Computed values

Q: What does ωB97X-D3(BJ) give for gaseous C2F3I⁺ (doublet, cation of: trifluoroiodoethylene)?
A: The least positive Hirshfeld partial charge among the fluorine atoms is 0.04 e, the highest net charge on an individual fluorine atom from Hirshfeld population analysis is 0.07 e, the least positive Hirshfeld partial charge among the carbon atoms is 0.07 e, the highest net charge on an individual carbon atom from Hirshfeld population analysis is 0.28 e, the net atomic charge of iodine in the Hirshfeld scheme is 0.47 e and the Hirshfeld spin population ρ_spin of each F is 0.07.